compound, symmetry, system, method, result
TaNbCuAl3, R3m, -, DFT (r2SCAN), lowest q = 0 optical phonon frequency ν_opt (minus sign if imaginary) 127.6 cm-1
Pd5Os, Cmmm, -, MACE-MPA-0 (machine-learned potential), lowest q = 0 optical phonon frequency ν_opt (minus sign if imaginary) 80.50 cm-1
RuSr2H6, Fm-3m, +2% biaxial strain in the (001) plane, r²SCAN+D3(BJ)-ATM, lowest q = 0 optical phonon frequency ν_opt (minus sign if imaginary) 129.3 cm-1; mean high-frequency relative permittivity 3.979; directionally averaged long-wavelength refractive index 1.995; optical birefringence (extraordinary minus ordinary) -0.007
Nb2NiO6, C2/m, -, DFT (r2SCAN), lowest q = 0 optical phonon frequency ν_opt (minus sign if imaginary) -108.0 cm-1
Ce2N2Se, P-3m1, -, DFT (PBEsol), lowest q = 0 optical phonon frequency ν_opt (minus sign if imaginary) 121.0 cm-1
In2Ga3As4Sb, R3m, -, DFT (PBEsol), "lowest q = 0 optical phonon frequency ν_opt (minus sign if imaginary) 28.30 cm-1; mean phonon thermal conductivity κ_ph at a temperature of 300 K 5.753 W m-1 K-1; phonon thermal conductivity κ_ph in the plane normal to c at 300 K 6.950 W m-1 K-1; κ_l,avg (300 K, no isotope scattering) 5.792 W m-1 K-1"
Cd2Hg2SeS2Te, Pm, -2% uniaxial strain along [010], DFT (PBEsol), lowest q = 0 optical phonon frequency ν_opt (minus sign if imaginary) 15.58 cm-1
SrZn2O3, Immm, -, DFT (PBEsol), lowest q = 0 optical phonon frequency ν_opt (minus sign if imaginary) 88.89 cm-1
GaAlY6N2, Fm-3m, +6.75% shear strain between [110] and [001], PET-OMat-S (machine-learned potential), lowest q = 0 optical phonon frequency ν_opt (minus sign if imaginary) 40.95 cm-1
Cd4STe3, Pmm2, -, Stillinger-Weber (force field), lowest q = 0 optical phonon frequency ν_opt (minus sign if imaginary) 58.51 cm-1
RuZr2Si2, Immm, +1% uniaxial strain along [001], DFT (r2SCAN), lowest q = 0 optical phonon frequency ν_opt (minus sign if imaginary) 146.2 cm-1
B4P2AsSb, Amm2, at 2.5 GPa, DFT (r2SCAN), "lowest q = 0 optical phonon frequency ν_opt (minus sign if imaginary) 119.7 cm-1; mean phonon thermal conductivity κ_ph at a temperature of 300 K 206.7 W m-1 K-1; κ_l,avg (300 K, no isotope scattering) 244.2 W m-1 K-1"